First-principles data

Compound & Case & Functional & Remark & Result \\
\hline
an As vacancy near the interface of Al2O3 on In0.5Ga0.5As(110) & 3.1 Å into the In0.5Ga0.5As from interface 1, the upper (110) face of In0.5Ga0.5As against Al2O3, at a site bonded to 2 Ga + 2 In & HSE06 & one site in one model; includes a wider rearrangement of the stack; not converged with the cell's size; this method missed its lab check; includes rebonding & vertical level above valence band of In0.5Ga0.5As (charge 0 to -1) 0.76 eV; relaxation energy after the vertical transition (charge 0 to -1) 0.23 eV; mass-weighted displacement ΔQ between the charge states (0/-1) 4.6 amu^½ Å \\
P_In near the interface of pseudomorphic In0.5Ga0.5As on InP(001) & InP side of interface 1, d = 1.0 Å, NN = 2 As + 2 P & HSE06 & one site in one model; this method missed its lab check & vertical level above valence band of In0.5Ga0.5As (charge +2 to +1) 0.66 eV; relaxation energy after the vertical transition (charge +2 to +1) 0.24 eV; vertical level above valence band of In0.5Ga0.5As (charge +1 to +2) 0.06 eV; relaxation energy after the vertical transition (charge +1 to +2) 0.36 eV; mass-weighted displacement ΔQ between the charge states (+2/+1) 4.2 amu^½ Å \\